Calculated properties

Y₃AgGa₁₂ in P4/mmm, tetragonal, neutral Y vacancy (V_Y) (site 2 of 2), periodic cell with 32 atoms
functional: r2SCAN
mean outward shift of the defect site's first shell of neighbours: -0.181 Å
largest shift of a host atom: 0.676 Å

RbKAuSb in Ama2, orthorhombic, neutral K vacancy (V_K), periodic cell with 32 atoms
functional: r2SCAN
mean outward shift of the defect site's first shell of neighbours: -0.032 Å
largest shift of a host atom: 0.703 Å

L12 MnPd3 in Pm-3m, neutral Mn vacancy, 32-atom cell
functional: r2SCAN
mean outward shift of the defect site's first shell of neighbours: -0.020 Å
largest shift of a host atom: 0.020 Å

MgGa₃ in I4/mmm, tetragonal, neutral Ga vacancy (V_Ga) (site 1 of 2), periodic cell with 36 atoms
functional: r2SCAN
mean outward shift of the defect site's first shell of neighbours: -0.057 Å
largest shift of a host atom: 0.153 Å

GeSi₃C in Cm, monoclinic, neutral Ge vacancy (V_Ge) (next to 3 C and 1 Si), periodic cell with 40 atoms
functional: r2SCAN
mean outward shift of the defect site's first shell of neighbours: 0.161 Å
largest shift of a host atom: 0.401 Å

Hf3Zr3PdSb2 in P31m, neutral Hf-on-Zr antisite, 27-atom cell
functional: r2SCAN
mean outward shift of the defect site's first shell of neighbours: -0.008 Å
largest shift of a host atom: 0.019 Å

Co₂Ni₂GeSi₃ in Pm, monoclinic, neutral Si vacancy (V_Si) (next to 4 Co, 2 Ni and 2 Si), periodic cell with 32 atoms
functional: r2SCAN
mean outward shift of the defect site's first shell of neighbours: 0.044 Å
largest shift of a host atom: 0.176 Å

BaMg₆Ag₂ in P4/mmm, tetragonal, neutral Ag vacancy (V_Ag), periodic cell with 36 atoms
functional: r2SCAN
mean outward shift of the defect site's first shell of neighbours: 0.047 Å
largest shift of a host atom: 0.234 Å

WIrRh2 in Amm2, neutral Rh-on-W antisite (site 1 of 2), 32-atom cell
functional: r2SCAN
mean outward shift of the defect site's first shell of neighbours: 0.012 Å
largest shift of a host atom: 0.032 Å

Fe₃Co₄NiB₄ in Cmm2, orthorhombic, neutral Ni antisite on the Co site (Ni_Co) (next to 4 B, 3 Co, 5 Fe and 3 Ni), periodic cell with 36 atoms
functional: r2SCAN
mean outward shift of the defect site's first shell of neighbours: 0.003 Å
largest shift of a host atom: 0.014 Å

Ta₂WMoN₄ in P3m1, trigonal, neutral W antisite on the Ta site (W_Ta) (site 2 of 2), periodic cell with 32 atoms
functional: r2SCAN
mean outward shift of the defect site's first shell of neighbours: -0.009 Å
largest shift of a host atom: 0.081 Å

VTiTaO₆ in P4₂nm, tetragonal, neutral vanadium antisite on the Ti site, periodic cell with 36 atoms
functional: r2SCAN
mean outward shift of the defect site's first shell of neighbours: 0.012 Å
largest shift of a host atom: 0.041 Å

CsRhSe₂ in R3m, rhombohedral, neutral Se vacancy (V_Se) (site 1 of 2), periodic cell with 28 atoms
functional: r2SCAN
mean outward shift of the defect site's first shell of neighbours: 0.011 Å
largest shift of a host atom: 0.054 Å

Nb14WFe in P4/mmm, neutral Nb vacancy (site 2 of 5), 32-atom cell
functional: r2SCAN
mean outward shift of the defect site's first shell of neighbours: -0.101 Å
largest shift of a host atom: 0.107 Å

Sr₃CoIrO₆ in R-3c, rhombohedral, neutral Sr antisite on the Co site (Sr_Co), periodic cell with 44 atoms
functional: r2SCAN
mean outward shift of the defect site's first shell of neighbours: 0.220 Å
largest shift of a host atom: 0.227 Å

SrN₆ in Fddd, orthorhombic, neutral N vacancy (V_N) (2-fold site), periodic cell with 56 atoms
functional: HSE06
mean outward shift of the defect site's first shell of neighbours: -0.587 Å
largest shift of a host atom: 0.595 Å

SnGe3Si2N8 in R-3m, neutral Si-on-Ge antisite, 56-atom cell
functional: r2SCAN
mean outward shift of the defect site's first shell of neighbours: -0.071 Å
largest shift of a host atom: 0.073 Å

In₃Ga₄AsSb₆ in Cm, monoclinic, neutral In vacancy (V_In) (site 1 of 3), periodic cell with 42 atoms
functional: r2SCAN
mean outward shift of the defect site's first shell of neighbours: -0.481 Å
largest shift of a host atom: 0.507 Å

CaRh2Ge2 in P4/nmm, neutral Rh vacancy (4-fold site), 30-atom cell
functional: r2SCAN
mean outward shift of the defect site's first shell of neighbours: -0.141 Å
largest shift of a host atom: 0.165 Å

Sr₃Mg₂ in P4/mmm, tetragonal, neutral Sr vacancy (V_Sr) (site 4 of 4), periodic cell with 40 atoms
functional: r2SCAN
mean outward shift of the defect site's first shell of neighbours: -0.167 Å
largest shift of a host atom: 0.520 Å

In5P3Sb2 in C2, neutral Sb-on-P antisite (site 1 of 2), 30-atom cell
functional: r2SCAN
mean outward shift of the defect site's first shell of neighbours: 0.198 Å
largest shift of a host atom: 0.212 Å

Y₂Sc₅InN₈ in P4/mmm, tetragonal, neutral Sc vacancy (V_Sc) (site 1 of 2), periodic cell with 32 atoms
functional: r2SCAN
mean outward shift of the defect site's first shell of neighbours: 0.184 Å
largest shift of a host atom: 0.253 Å

Y₃GeTe₂ in Immm, orthorhombic, neutral Te vacancy (V_Te), periodic cell with 30 atoms
functional: r2SCAN
mean outward shift of the defect site's first shell of neighbours: -0.059 Å
largest shift of a host atom: 0.111 Å

Fe4Pt4Ni5 in P-1, neutral Fe vacancy, 26-atom cell
functional: r2SCAN
mean outward shift of the defect site's first shell of neighbours: -0.027 Å
largest shift of a host atom: 0.069 Å

Cd6SnO8 in Fm-3m, neutral O vacancy (5-fold site), 30-atom cell
functional: r2SCAN
mean outward shift of the defect site's first shell of neighbours: -0.004 Å
largest shift of a host atom: 0.072 Å

K₂LiAs in Cmcm, orthorhombic, neutral K vacancy (V_K), periodic cell with 32 atoms
functional: r2SCAN
mean outward shift of the defect site's first shell of neighbours: -0.067 Å
largest shift of a host atom: 0.678 Å

W2Mo3S6Se4 in Cm, neutral W vacancy (next to 3 S and 3 Se), 30-atom cell
functional: r2SCAN+D3(BJ)
mean outward shift of the defect site's first shell of neighbours: 0.039 Å
largest shift of a host atom: 0.365 Å

InAl2B2As5 in P1, neutral B-on-Al antisite (site 1 of 2), 30-atom cell
functional: r2SCAN
mean outward shift of the defect site's first shell of neighbours: -0.266 Å
largest shift of a host atom: 0.277 Å

In₂AlPAs₂ in I-4m2, tetragonal, neutral As antisite on the P site (As_P), periodic cell with 30 atoms
functional: r2SCAN
mean outward shift of the defect site's first shell of neighbours: 0.062 Å
largest shift of a host atom: 0.062 Å

MgCd₅S₆ in P3m1, trigonal, neutral Cd vacancy (V_Cd) (site 3 of 5), periodic cell with 48 atoms
functional: r2SCAN
mean outward shift of the defect site's first shell of neighbours: -0.014 Å
largest shift of a host atom: 0.115 Å

Pb₃SnSe₃Te in P4mm, tetragonal, neutral Pb vacancy (V_Pb) (site 2 of 3), periodic cell with 32 atoms
functional: r2SCAN+rVV10
mean outward shift of the defect site's first shell of neighbours: -0.005 Å
largest shift of a host atom: 0.182 Å

BaMg₂AgGe in I4mm, tetragonal, neutral Ge vacancy (V_Ge), periodic cell with 25 atoms
functional: r2SCAN
mean outward shift of the defect site's first shell of neighbours: 0.139 Å
largest shift of a host atom: 0.224 Å